DFT results

N12 gives substitutional hafnium on the ytterbium site (Hf_Yb) (20-fold site) in monoclinic YbCuAl2 (C2/m) (site fraction 1/9) a DOS near EF (about ±0.4 eV) of 0.436 states/eV per atom.
AM05 predicts that a neutral germanium vacancy (V_Ge) (site 1 of 3) in tetragonal Ca2Pt3PdGe4 (P-4m2) (calculated in a cell of 30 atoms) has a DOS near EF (about ±0.4 eV) of 0.517 states/eV per atom.
r2SCAN predicts that trigonal TiMo2SiC4 (P3m1) has a DOS near EF (about ±0.4 eV) of 0.273 states/eV per atom.
MS0 gives L12 CrNi3 a DOS near EF (about ±0.4 eV) of 0.979 states/eV per atom, an electron spin polarization in an energy window around EF of 27.87 % and a maximum atom-resolved spin moment of 2.499 μB.
LAK predicts that a neutral S-on-Re antisite in MoReS2Te2 (Imm2) (24-atom cell) has a DOS near EF (about ±0.4 eV) of 0.339 states/eV per atom.
PBEsol predicts that hexagonal Ag2In (P-6m2) (remark: doubtful) has a DOS near EF (about ±0.4 eV) of 0.251 states/eV per atom.
HSE06 gives substitutional oxygen on the nitrogen site (O_N) (next to 3 Nb and 3 V) in hexagonal Nb3V2N5 (P-6m2) (site fraction 1/20) a DOS near EF (about ±0.4 eV) of 0.082 states/eV per atom.
r2SCAN gives substitutional copper on the iron site (Cu_Fe) in tetragonal FeRhNi2 (P4/mmm) (Cu doping level: 25%) a DOS near EF (about ±0.4 eV) of 0.806 states/eV per atom, an electron spin polarization in an energy window around EF of -43.56 %, a total magnetization of the cell of 18.82 μB and a maximum atom-resolved spin moment of 3.277 μB.